DFT results

compound & space group & functional & result \\
\hline
BaSrPd4Sn2 & P-6m2 & r2SCAN & imaginary part of the interband dielectric function at 3 eV 5.4; imaginary part of the interband dielectric function at 5 eV 5.5 \\
tetragonal CaEu$_{2}$AsCl$_{3}$ & P4/mmm & r2SCAN+rVV10 & imaginary part of the interband dielectric function at 0.5 eV 7.1; imaginary part of the interband dielectric function at 0.75 eV 4.2; imaginary part of the interband dielectric function at 1 eV 2.6; imaginary part of the interband dielectric function at 1.25 eV 1.8; imaginary part of the interband dielectric function at 1.5 eV 1.3; imaginary part of the interband dielectric function at 2 eV 2.0 \\